Calculated properties

Calculations on Ru₂AlP [Cmcm] with DFT (PBEsol) yield a density of states within about 0.2 eV of the Fermi energy of 0.365 states/eV per atom. Calculations on a (112̄0)-cut slab of ScAuIn (≈9 Å thick, In → Ga substitution at the outermost In sites) with DFT-LDA yield a density of states within about 0.2 eV of the Fermi energy of 1.024 states/eV per atom. Calculations on NbW₃Mo₆(010) [P2₁/m] (film thickness 8.9 Å) with r2SCAN meta-GGA yield a density of states within about 0.2 eV of the Fermi energy of 0.706 states/eV per atom. Calculations on Ti₄InSbN₂ [P6̄m2] with HSE06 hybrid DFT yield a density of states within about 0.2 eV of the Fermi energy of 0.475 states/eV per atom. Calculations on Hf₃Zn₂In(101) [P4/mmm] (film thickness 11.7 Å) with r2SCAN+rVV10 yield a density of states within about 0.2 eV of the Fermi energy of 0.998 states/eV per atom. With r2SCAN+SOC, we obtain for CaPtPdGa₂(100) [P4/nmm] (film thickness 4.1 Å) a density of states within about 0.2 eV of the Fermi energy of 0.427 states/eV per atom. With HSE06 hybrid DFT, we obtain for Sc₂Zr₂N₃(001) [C2/m] (film thickness 16.3 Å) a density of states within about 0.2 eV of the Fermi energy of 0.354 states/eV per atom. Calculations on Zr₂AlSi₂(100) [Immm] (film thickness 7.7 Å) with DFT (PBEsol) yield a density of states within about 0.2 eV of the Fermi energy of 0.565 states/eV per atom. With r2SCAN meta-GGA, we obtain for Pd₄Au₄Ag(100) [I4/mmm] (film thickness 4.2 Å) (remark: doubtful) a density of states within about 0.2 eV of the Fermi energy of 0.823 states/eV per atom. With HSE06 hybrid DFT, we obtain for MnCo₅(110) [P4/mmm] (film thickness 5.2 Å) a density of states within about 0.2 eV of the Fermi energy of 0.156 states/eV per atom, a spin polarization P close to the Fermi level of -3.44 % and a largest on-site spin moment of 4.152 μB. With r2SCAN+SOC, we obtain for L10 VPt(110) (film thickness 17.0 Å) a density of states within about 0.2 eV of the Fermi energy of 0.825 states/eV per atom. With DFT-LDA, we obtain for MgNi₂Ga(110) [P4/mmm] (film thickness 6.2 Å) (remark: doubtful) a density of states within about 0.2 eV of the Fermi energy of 0.723 states/eV per atom. With r2SCAN+D3(BJ), we obtain for Ru₂Si(010) [Pnma] (film thickness 8.0 Å) a density of states within about 0.2 eV of the Fermi energy of 0.679 states/eV per atom. Calculations on Hf₅SnSb₂(101) [I4/mcm] (film thickness 7.5 Å) with vdW-DF-C09 yield a density of states within about 0.2 eV of the Fermi energy of 1.013 states/eV per atom. Calculations on the (110) surface of FeCo4Al5 [P4/mmm] (8.0 Å film) with r2SCAN meta-GGA yield a density of states within about 0.2 eV of the Fermi energy of 0.397 states/eV per atom, a spin polarization P close to the Fermi level of -2.16 % and a largest on-site spin moment of 2.644 μB. Calculations on NiAgCu₂In₂ [P3m1] with HISS yield a density of states within about 0.2 eV of the Fermi energy of 0.219 states/eV per atom. Calculations on a (001)-cut slab of LaRuIn₄ (around 15 Å in thickness, indices relative to the ordered structure's axes, outermost In exchanged for Ga) with DFT (PBEsol) (remark: doubtful: the average over energy may be far from the value at the Fermi level itself, and can even change the other way) yield a density of states within about 0.2 eV of the Fermi energy of 0.523 states/eV per atom. Calculations on CoNiGe(100) [Pmc2₁] (film thickness 9.4 Å) with r2SCAN meta-GGA yield a density of states within about 0.2 eV of the Fermi energy of 0.554 states/eV per atom, a spin polarization P close to the Fermi level of -13.13 % and a largest on-site spin moment of 1.746 μB. Calculations on Pd₂Te₃(101̄0) [P3̄m1] (film thickness 14.2 Å) with r2SCAN meta-GGA yield a density of states within about 0.2 eV of the Fermi energy of 0.322 states/eV per atom. With DFT (PBEsol), we obtain for HfPtNiZn(100) [I4̄m2] (film thickness 5.9 Å) a density of states within about 0.2 eV of the Fermi energy of 0.724 states/eV per atom. Calculations on ScZr₃Ru₄ [R3̄m] with HSEsol yield a density of states within about 0.2 eV of the Fermi energy of 0.213 states/eV per atom. With HSE06 hybrid DFT, we obtain for Ag₂GaAl₄(112̄0) [R3̄m] (film thickness 4.5 Å) a density of states within about 0.2 eV of the Fermi energy of 0.294 states/eV per atom. Calculations on Co₃Si(010) [Cmcm] (film thickness 11.0 Å) with DFT-LDA yield a density of states within about 0.2 eV of the Fermi energy of 1.182 states/eV per atom, a spin polarization P close to the Fermi level of -46.56 % and a largest on-site spin moment of 1.615 μB. Calculations on MgSn₂(110) [C2/m] (film thickness 9.2 Å) with r2SCAN meta-GGA yield a density of states within about 0.2 eV of the Fermi energy of 0.471 states/eV per atom. Calculations on Ca₅PdAg₄ [P4/mmm] with r2SCAN meta-GGA yield a density of states within about 0.2 eV of the Fermi energy of 0.615 states/eV per atom. Calculations on SrMg₅In₆(010) [Cmmm] (film thickness 14.2 Å) with r2SCAN meta-GGA (remark: doubtful) yield a density of states within about 0.2 eV of the Fermi energy of 0.428 states/eV per atom. With DFT (PBEsol), we obtain for La₃Al₄Ge₂ [C2/m] a density of states within about 0.2 eV of the Fermi energy of 0.375 states/eV per atom, a Voigt–Reuss–Hill shear modulus of 55.53 GPa, a VRH Young's modulus of 133.2 GPa, a Poisson's ratio (Hill) of 0.200, a polycrystalline longitudinal sound velocity of 5.293 km s⁻¹ and a shear sound speed (polycrystalline) of 3.243 km s⁻¹. Calculations on Ta₅W₄Pd(101) [P4/mmm] (film thickness 12.7 Å) with r2SCAN+SOC yield a density of states within about 0.2 eV of the Fermi energy of 0.721 states/eV per atom. Calculations on the (100) surface of paramontroseite VO2 [Pnma] (9.3 Å film) with WC yield a density of states within about 0.2 eV of the Fermi energy of 0.399 states/eV per atom, a spin polarization P close to the Fermi level of 99.61 % and a largest on-site spin moment of 1.186 μB. With DFT (PBEsol), we obtain for a (0001)-cut slab of CaAu₃Zn₃ (around 10 Å in thickness, indices relative to the ordered structure's axes, outermost Ca exchanged for La) (remark: doubtful) a density of states within about 0.2 eV of the Fermi energy of 0.352 states/eV per atom. Calculations on a (110)-cut slab of CaNbRh₂ (thickness: approx. 9 Å, indexing: ordered cell) with HISS yield a density of states within about 0.2 eV of the Fermi energy of 0.540 states/eV per atom. Calculations on the (10-10) surface of Mg3RhPt2 [P-3m1] (3.8 Å film) with DFT-LDA (remark: doubtful) yield a density of states within about 0.2 eV of the Fermi energy of 0.798 states/eV per atom.